DFT results

dipotassium trisulfide (K2S3) (space group Cmc2_1), -1.5% (001) biaxial strain / WC / strain energy Es 1.616 meV per atom / average in-plane stress (σxx + σyy)/2 (tensile > 0) -0.665 GPa
SnCd2SiN4 (space group Pc), shear strain of +1.5% between the [010] and [001] directions / MACE-MPA-0 (machine-learned potential) / strain energy Es 0.603 meV per atom / shear stress σs 0.911 GPa
indium gallium zinc oxide (InGaZnO4) (space group R3m), under uniaxial strain of -1.5% in the [1-100] direction / PET-OMat-S (machine-learned potential) / strain energy Es 1.312 meV per atom / longitudinal stress in uniaxial tension (+) or compression (−) -2.260 GPa
ordered Si0.5Ge0.5 (space group P-3m1), +3% (0001) biaxial strain / PET-OMAD-S (machine-learned potential) / strain energy Es 19.70 meV per atom / average in-plane stress (σxx + σyy)/2 (tensile > 0) 4.736 GPa